| compound | system | theory | smallest-magnitude principal value of the ¹³C hyperfine tensor [MHz] | intermediate-magnitude principal value of the ¹³C hyperfine tensor [MHz] | ¹³C hyperfine tensor eigenvalue with the largest absolute value [MHz] | core spin-polarisation contribution to the ¹³C Fermi contact term [MHz] |
|---|---|---|---|---|---|---|
| 4H-SiC | substitutional Cu on the Si site (CuSi), 4H polytype, charge -2, spin 1/2, on the hexagonal site of Si, about Cs symmetry, nucleus: C with 4 Si at 1.88 to 1.91 Å, 4.75 Å from the atom with the most spin, mean of 2 alike | DFT-HSE06 | 5.44 | 5.49 | 16.8 | -4.08 |